First-principles data

We ran r²SCAN+U on CuFeLa2O6 in R-3 and found that its hole mass (in the ab plane) is 0.55 m_e and its hole mass (along c) is 0.67 m_e.
When Cs5OSb in Immm is calculated with r²SCAN+rVV10, the hole mass (along b) is 0.35 m_e, the hole mass (along a) is 3.5 m_e and the hole mass (along c) is 12 m_e.
We ran r²SCAN+rVV10 on BaBr6Pu in R-3 and found that its hole mass (in the ab plane) is 13 m_e and its hole mass (along c) is 2.1 m_e.
When Sr2MnGe2O7 in P-421m is calculated with r²SCAN+U, the hole mass (along c) is 32 m_e.